formula & space group & method & remark & result \\
\hline
cubic Ag3VS4 & P-43m & r2SCAN+rVV10 & - & highest NQR line (S) 0.490 MHz \\
tetragonal Ca5Pt2Sn & I4/mcm & r²SCAN & - & mean Bader charge (Ca) 1.32 e; mean Bader charge (Pt) -2.01 e; mean Bader charge (Sn) -2.55 e \\
monoclinic Ba3Ti2MoO9 & C2/m & r2SCAN+U & - & electrons per atom (filled shells, O 2p) 5.1; band centre from the valence band top (filled shells, O 2p) -3.30 eV \\
monoclinic RbNaTlF3 & P21/m & r²SCAN & - & hole mass (along b) 0.80 m_e; hole mass (at 4° from a) 10 m_e; hole mass (at 4° from the normal to the ab plane) 38 m_e \\
Li4BeI6 & Cc & r2SCAN+rVV10 & - & nearest neighbours (Be–I) 2.39 Å; nearest neighbours (Li–I) 2.79 Å \\
rhombohedral AgPuCl6 & R-3 & r2SCAN+rVV10 & - & site moments (Ag) -0.11 μB; site moments (Pu) 3.33 μB; site moments (Cl) -0.07 μB \\
trigonal Co3Be2Ge & P-3m1 & r²SCAN & - & quadrupole coupling size (Ge) 1.91 MHz; highest NQR line (Ge) 0.318 MHz \\
tetragonal Ca2MnO3 & I4/mmm & HSE06 & - & sizes of the largest moments within atomic spheres (Mn) 4.29 μB \\
monoclinic Pd7Sn3 & C2/m & r²SCAN & - & absorption of a small sphere in water (400 to 700 nm) 20 μm²/μm³; absorption of a small sphere in water (700 to 1350 nm) 5.1 μm²/μm³ \\
Ti4Ru5Zn & P4/mmm & r²SCAN & - & colour CIELAB (L*) 81; colour CIELAB (a*) -1; colour CIELAB (b*) -1; colour CIELAB (C*) 2 \\
tetragonal GdAu2Si2 & I4/mmm & r²SCAN & metallic, and in good metals electrons carry most of the heat & bulk over shear modulus 2.38; longitudinal sound speed 4.24 km/s; transverse sound speed 2.20 km/s; mean sound speed 2.46 km/s; Debye temperature 277 K; minimum lattice thermal conductivity 0.69 W/(m K) \\
Ac(SH)S & P21/c & r2SCAN+rVV10 & - & band centre from the valence band top (filled shells, S 3p) -1.50 eV \\
Ba4SrCa & P2/m & r²SCAN & - & density 3.16 g/cm³ \\
monoclinic Ba2Ti3Ir4O18 & P21/c & r²SCAN & - & net moment 0.00 μB per atom \\
tetragonal Cs2KMnF6 & I4/mmm & HSE06 & - & calculated band gap 3.58 eV \\
orthorhombic Ca4AlSn8 & Pmm2 & r²SCAN & - & calculated band gap with spin-orbit coupling 0.00 eV \\